First-principles data

[HSE] S on Si's site with added H near the interface of pseudomorphic Si0.75Ge0.25 on Si(001), at a depth of 3.3 Å in the Si0.75Ge0.25 from interface 1 (remark: one site in one model; not checked against measurements): E_bind(H) referenced to H interstitial 8.3 Å deep in Si0.75Ge0.25, E_F at valence-band maximum of Si0.75Ge0.25, positive for binding = 1.17 eV, energy to release H into an interstitial site 8.3 Å into Si0.75Ge0.25, Fermi level mid-gap in Si0.75Ge0.25 = 1.85 eV, binding energy (bound if positive) versus interstitial H at a depth of 8.3 Å in Si0.75Ge0.25, Fermi energy at the CBM of Si0.75Ge0.25 = 1.27 eV
[rev-vdW-DF2//r2SCAN+rVV10] NF3 on the bare (110) surface of rutile SnO2, molecularly adsorbed at 0.78 per nm² (remark: not checked against measurements; depends on the slab's thickness; at best metastable, as a reacted form is lower in r2SCAN+rVV10): binding energy to the surface (negative if bound) = -0.36 eV
[TASK on r2SCAN geometries] SiGe:Se (F-43m, N_Se = 7.3×10²⁰ cm⁻³, 3.12% of Ge sites), neutral dopants arranged periodically in an ordered alloy, fixed undoped r2SCAN cell, without spin-orbit interaction (remark: not checked against measurements; its carriers are neither clearly free nor bound): conduction valley offset ΔE_L from the band edge (undoped host) = 0.541 eV
[optB86b-vdW on r2SCAN geometries] titanium aluminum nitride (Ti2AlN) [P63/mmc], vacancy-assisted Na migration, substitutional on the Al site, paired with V_Al (remark: not checked against measurements; activation energies built on it missed their lab check): migration barrier within the (001) plane = 0.70 eV, E_saddle,max (solute hops) − E_min (solute–vacancy pair) = 0.38 eV
[LAK on r2SCAN geometries] amorphous InGaZnO_x (In/Ga/Zn molar ratio 3/2/1), O atom (bonded to 2 In and 1 Ga; 2.93 Å from the defect) at an O vacancy holding one H (charge -1; as H on metal; the missing O was bonded to 4 In; nearest metals In at 1.9 Å, In at 2.1 Å, In at 2.4 Å, In at 2.9 Å and Ga at 3.5 Å) (remark: such values missed their lab check; a learned potential made the glass; it may ionize in a larger cell; metals trap two of the electrons, and in HSE06 such forms are almost never as stable as charge +1): ¹⁷O quadrupole coupling C_Q (eQV_zz/h) = 5.04 MHz
[r2SCAN on HSE06 geometries] monoclinic HfO2 [P21/c], Ti on Hf's site next to interstitial N, charge 0, spin 1/2, about C1 symmetry, nucleus: O with 1 N at 1.32 Å, 1 Ti at 1.94 Å and 2 Hf at 2.54 to 2.81 Å, part of the defect, 1.32 Å from the atom with the most spin (remark: this charge is never the stable one; in a test radical the isotropic part was over 25% off the all-electron value): isotropic hyperfine interaction with the oxygen-17 nucleus = -47.1 MHz, ¹⁷O dipolar hyperfine coupling T (A∥ = a_iso + 2T) = -59.8 MHz
[LAK on r2SCAN geometries] amorphous InGaZnO4 of low density (5.53 g/cm³), O vacancy holding one H (charge 0; as H on metal; the missing O was bonded to 4 In; nearest metals In at 2.2 Å, In at 2.3 Å, In at 2.6 Å, In at 2.7 Å and Ga at 3.6 Å) (remark: not checked against measurements; a learned potential made the glass; this form is never the stable one in HSE06): rms EPR linewidth ΔB_rms (whole pattern, In, Ga and H hyperfine structure) = 667.3 mT, overall ESR hyperfine broadening from In, Ga and H nuclei (standard deviation σ, single dominant nucleus excluded) = 29.1 mT, spin participation ratio (as a fraction of a cell of about 170 atoms) = 0.027
[PBEsol ΔSCF on r2SCAN+rVV10 geometries] silanol-terminated SiO2 (α-cristobalite, (101) face) with 4.9 single ≡Si–OH sites per nm², C atom (in CHMnO2; bonded to H and 2 O) of the adsorbed product of the step O-Mn(EtCp)* + HCOOH → O-Mn(O2CH)* + EtCpH (earlier: Mn(EtCp)2 binds at O-H and loses EtCp as EtCpH), coverage 0.61 × 10¹⁴ cm⁻² (remark: not checked against measurements; the product may have lower forms; less sure, as electrons probably drifted into a level that the hole pulls down): shift in carbon 1s binding energy from that of carbon bonded to H and 2 O in HCOOH vapour = -1.48 eV
[rev-vdW-DF2 on r2SCAN+rVV10 geometries] amorphous SiOCN with 11 at.% H (Si40O40N18C10H14 model), reaction Si-N + H2S → Si-SH + H-N of one molecule with one Si-N bond, one site chosen for a low-lying product: 1.75 Å bond, attacked Si with 2 O and 2 N neighbors, leaving N with 3 Si neighbors, angles to the bond 125° and 126° (remark: the same calculation in r2SCAN+rVV10 missed its lab check on reaction energies; the glass is a bond-switching model): energy of the product minus that of the free molecule plus the empty glass = -0.58 eV
[r²SCAN] amorphous GaZnO_x (Ga/Zn = 5/1), O atom (bonded to 3 Ga at 1.84 to 1.93 Å), undefected host, quenched structure no. 8 (remark: such values missed their lab check; a learned potential made the glass): ¹⁷O quadrupole coupling C_Q (eQV_zz/h) = 4.77 MHz, quadrupolar asymmetry = 0.17
[HSE] alpha-alumina [R-3c], C-Zr pair (C_{Al}–Zr_{Al}), charge -1, spin 1/2, about C1 symmetry, nucleus: O with 3 Al at 1.78 to 1.92 Å and 1 Zr at 2.82 Å, 2.7 Å from the atom with the most spin (remark: this charge is never the stable one): net p-electron spin within the atom's projector augmented-wave sphere = 0.006 electrons
[r²SCAN] α-gallium nitride, P-P pair (P_{N}–P_{N}), charge 0, Cs symmetry, local vibrational mode: the 4th highest of 4, in a phonon gap: kinetic energy distribution (KED) fraction for the P atom in the defect = 0.42, fraction of the mode's kinetic energy on a nearby P atom = 0.30, fraction of the mode's kinetic energy on a Ga atom 2.19 Å from the defect's P atom (larger fraction of 2 such atoms) = 0.13, lesser of the fractional contributions to the mode kinetic energy from the 2 Ga neighbours 2.19 Å away from the P of the defect = 0.06, fraction of the mode's kinetic energy on a nearby Ga atom = 0.06, tilt of the defect P atom's oscillation direction away from the c-axis = 88 degrees
[r2SCAN with half a core hole] amorphous InGaZnO_x (In/Ga/Zn molar ratio 4/2/3), O atom (neighbours In at 2.08 Å (which has 5 O), Zn at 2.17 Å (4 O), In at 2.17 Å (5 O), In at 2.23 Å (6 O); 2.51 Å from the defect) at an O vacancy (charge 0; the missing O was bonded to 1 In, 1 Ga and 2 Zn; nearest metals Ga at 1.5 Å, Zn at 1.7 Å, Zn at 2.1 Å, In at 2.4 Å and Zn at 3.4 Å), broadening = 1 eV, energy calibrated to expt. ZnO peak (remark: such values missed their lab check; a learned potential made the glass): O K-edge XANES onset energy at σ = 0.25 Mb = 531.11 eV, O K-edge XAS centroid (528–548 eV) = 538.39 eV, O K-edge XANES peak energy (peak 1 of 3) = 533.5 eV, O K-edge XAS peak position (peak 2 of 3) = 540.0 eV, position of the 3rd of 3 oxygen K-edge X-ray absorption peaks = 542.0 eV
[r²SCAN] amorphous InGaZnO_x (In/Ga/Zn molar ratio 5/1/6), Zn atom (with a share of the trapped electrons; neighbours O at 1.95, 1.97 and 2.12 Å; nearest metal Zn at 2.60 Å; 1.74 Å from the defect) at an O vacancy (charge 0; the missing O was bonded to 4 Zn; nearest metals Zn at 1.5 Å, Zn at 1.6 Å, Zn at 1.7 Å, Zn at 2.9 Å and Zn at 3.2 Å) (remark: a learned potential made the glass): increase in s-electron count within the atomic sphere relative to the same atom without the defect = 0.06
[r2SCAN+rVV10] pristine platinum (111) substrate, O atom (bonded to 3 Pt of the surface) of reacted N2O (split into N2 (on Pt) and O (on Pt)), coverage 0.94 × 10¹⁴ cm⁻² (remark: other products may be lower): minimum O–Pt bond distance to the substrate = 2.03 angstrom, longest adsorbate–surface O–Pt bond = 2.04 angstrom, vertical distance above the highest heavy atom of the adsorbate-free surface = 1.2 angstrom
[r2SCAN+rVV10] PbSnO3 perovskite, space group R3c, zero stress, pseudocubic axes with a ≤ b ≤ c (remark: this method missed its lab check; the cell is polar, so this may be a frozen ferroelectric's response): fraction of the b-axis ionic permittivity due to the soft mode = 0.39, Δε_soft/ε_ion along c = 0.39
[RPBE on rescaled r2SCAN geometries] ScAl intermetallic [Pm-3m], freestanding (100) thin film (t = 0.84 nm), 5 atomic layers, Al-terminated on both sides, T = 300 K, transport along [011] (remark: not checked against measurements): ballistic-limit G/W = 5.65 G₀/nm, ballistic conductance per unit cross-sectional area = 0.513 ×10¹⁵ S/m², ballistic conductance per unit area relative to bulk = 1.32, relative conductivity σ/σ_bulk (constant-τ approximation, same τ for both) = 1.34
[optB88-vdW//rev-vdW-DF2] CH3CH(CH3)OH on CH2CHCH2-precovered Ru(0001) (2.9 CH2CHCH2/nm²), cell cross-section 1.02 nm^2 (remark: the same calculation in rev-vdW-DF2 missed its lab check on clean surfaces): ΔE_ads (negative for stable adsorption) = -0.79 eV
[RPBE//rev-vdW-DF2] CH3 on Co/Si-terminated CoSi(100) with 13.7 preadsorbed Si atoms per nm², cell cross-section 1.17 nm^2 (remark: the same calculation in rev-vdW-DF2 missed its lab check on clean surfaces): ΔE_ads (negative for stable adsorption) = -2.58 eV, shift in adsorption energy vs. the clean surface (positive if weaker) = -0.80 eV
[harmonic transition-state theory on rev-vdW-DF2] reaction dmap* → CH3N(CH3)CH2C(CH3)O* + H* on Ni-terminated δ-Ni2Si(100) (axes b < a < c) precovered with 15.3 Si per nm², 1.05 nm² cell, dmap: 1-dimethylamino-2-propoxide (remark: this method missed its lab check on clean surfaces' barriers; a structure isn't fully relaxed): log10(k_1/s⁻¹), forward step, T = 200 °C = -6.2, log10(k_1/s⁻¹), forward step, T = 300 °C = -2.8, log10(k_1/s⁻¹), forward step, T = 400 °C = -0.3
[r²SCAN] PtAl2 [Fm-3m], fluorite-type structure, in shear on (001) along [110], other stresses relaxed: volumetric strain at a shear strain of 1.4% = 0.0 %, volumetric strain at a shear strain of 3.5% = 0.0 %, volumetric strain at a shear strain of 7% = -0.1 %
[HSE06 ΔSCF] amorphous InGa3Zn2O8 capped with amorphous HfO2, Ga atom (bonded to 4 O at 1.76 to 1.89 Å; 2.8 Å from the defect's centre; 2.0 Å into the amorphous InGa3Zn2O8 from the interface) at an O vacancy with added F (charge +1; 1.1 Å into the amorphous InGa3Zn2O8 from the interface) in a stack (remark: atoms' shifts narrowly missed their lab check; one small model of the interface; includes a wider rearrangement of the stack): Ga 2p chemical shift from the average binding energy in the bulk-like region of the amorphous InGa3Zn2O8 in the absence of the defect = -0.25 eV
[r²SCAN] amorphous InGaZnO_x (In/Ga/Zn molar ratio 2/1/3), O atom (bonded to 1 In and 3 Zn; 2.93 Å from the defect) at an O vacancy with one H 2.6 Å away (charge -1; as H on metal; the missing O was bonded to 3 In and 1 Zn; the metals nearest to the vacant site are In at 1.8 Å, Zn at 2.3 Å, In at 2.3 Å, In at 2.6 Å and Zn at 2.8 Å) (remark: not checked against measurements; a learned potential made the glass; it may ionize in a larger cell; metals trap two of the electrons, and in HSE06 such forms are almost never as stable as charge +1; without the cell's charged background, about 0.2 eV higher per unit of positive charge; with the core hole its sign may differ): initial-state O 1s core-level binding energy shift relative to the O average in the defect-free film = -0.30 eV, defect-induced initial-state shift in the O 1s binding energy of the same atom = 0.21 eV
[r²SCAN] vanadium nitride (VN) [P-6m2], vacancy-assisted Sn migration, substitutional on the N site, paired with V_N (remark: not checked against measurements; a structure wasn't relaxed in its final electronic state; an upper bound; activation energies built on it missed their lab check): migration barrier within the (001) plane = 3.81 eV, upper bound on the migration barrier for three-dimensional diffusion = 4.12 eV, E_saddle,max (solute hops) − E_min (solute–vacancy pair) = 2.22 eV